[DFT (r2SCAN)] ScMoB3 in Cmcm: magnetization M = 0.00 μB per atom
[DFT (r2SCAN)] SrCd2I6 in P-3m1: volume per atom = 41.0 Å³ per atom
[DFT (r2SCAN)] MnGeTe3 in R-3: anisotropy field μ0H_a (r2SCAN) = -38.7 T, magnetic hardness parameter κ (r2SCAN) = 0.00, theoretical maximum energy product (r2SCAN) = 0 kJ/m³, magnetisation μ_0M computed with the r²SCAN functional = 0.33 T
[DFT (r2SCAN)] MnF4 in I4/mmm: magnetization M = 0.00 μB per atom
[r2SCAN+U] Ca3Co3Fe2O12 in I41/acd: incompressibility = 140 GPa
[PBE+U] Fe4F13 in Cm: magnetization M = 0.06 μB per atom
[r2SCAN+U] Mn2FeTaO6 in R3: enthalpy of formation = -2.39 eV/atom
[r2SCAN+rVV10] CsRh2Sb2 in I4/mmm: magnetization M = 0.00 μB per atom
[DFT (r2SCAN)] FeCoRh2 in Fm-3m: highest magnetic moment on any atom = 3.34 Bohr magnetons, magnetization = 1.67 T, magnitude of the spin polarisation of the Fermi-level density of states = 77 %, lowest energy among non-FM spin configurations, referenced to FM = 187 meV per magnetic atom
[hybrid DFT (HSE06)] BaCuThPS2 in Cmcm: computed minimum vertical gap between the valence and conduction bands = 1.31 eV, calculated density = 5.89 g/cm3
[DFT (r2SCAN)] YFe2Be2 in I4/mmm: enthalpy of formation = -0.01 eV/atom
[r2SCAN+rVV10] MnTiBr4 in P-3m1: enthalpy of formation = -1.29 eV/atom
[r2SCAN+U] ZnMnO2 in P41212: magnetization M = 0.00 μB per atom
[DFT (r2SCAN)] Rb3PO4 in I-42m: calculated density = 3.69 g/cm3, ΔE vs. competing phases = 80 meV/atom, atomisation energy per atom = 4.39 eV/atom
[DFT (PBE)] CrPd in Cmcm: magnetization M = 0.00 μB per atom
[DFT (r2SCAN)] AuHg2I in P6/mmm: calculated density = 9.53 g/cm3, ΔE vs. competing phases = 120 meV/atom, atomisation energy per atom = 1.45 eV/atom, electronic DOS g(EF) = 0.24 per eV per atom
[HSE06+D3] CuInGeSe4 in I-4: computed bandgap energy = 1.79 eV [measured: CuInGeSe4 (tetragonal): band gap 1.26 eV]
[r2SCAN+rVV10] Tl2PbHgF6 in R3: incompressibility = 38 GPa
[DFT (r2SCAN)] BaSr2Cl6 in P-3m1: optical dielectric constant calculated with r2SCAN = 2.80
[a learned potential, on a structure that the potential relaxed and DFT didn't] LiAgPb2F6 in P21/c: volume after relaxation with a machine-learning interatomic potential instead of DFT = 14.34 Å³ per atom, ΔEf with both energy and relaxation from an ML potential instead of DFT = -2.213 eV/atom, MLP-predicted formation energy with respect to competing phases for a structure relaxed by the MLP only, without DFT = 34 meV/atom
[hybrid DFT (HSE06)] TlScZr2S6 in P63/mcm: computed bandgap energy = 1.85 eV
[DFT (r2SCAN)] Ni20B6As3 in Fm-3m: magnetization M = 0.00 μB per atom
[DFT (r2SCAN)] Mn2VF6 in P-31m: calculated density = 4.09 g/cm3, ΔE vs. competing phases = 38 meV/atom, atomisation energy per atom = 4.73 eV/atom
[r2SCAN+U] SrFe5NbO11 in P63mc: volume per atom = 11.3 Å³ per atom
[r2SCAN+rVV10] Lu2Se3 in Pbcn: calculated density = 7.55 g/cm3, ΔE vs. competing phases = 64 meV/atom, atomisation energy per atom = 5.49 eV/atom
[DFT (r2SCAN)] YCu2As2 in P4/nmm: magnetization M = 0.00 μB per atom
[r2SCAN+rVV10] Li2PtS3 in C2/m: enthalpy of formation = -0.93 eV/atom
[DFT (r2SCAN)] Cs2CaLuI6 in P-6m2: volume per atom = 44.9 Å³ per atom
[DFT (r2SCAN)] K2MnI6 in P21/c: calculated density = 4.21 g/cm3, ΔE vs. competing phases = 51 meV/atom, atomisation energy per atom = 2.38 eV/atom
[hybrid DFT (HSE06)] Ba2P2PoS5 in P-1: computed minimum vertical gap between the valence and conduction bands = 2.33 eV
[hybrid DFT (HSE06)] ZnAlPSe in Pmc21: volume per atom = 22.1 Å³ per atom
[DFT (PBE)] CeIr2B in P6222: shear modulus G = 35 GPa, Young's modulus of elasticity = 98 GPa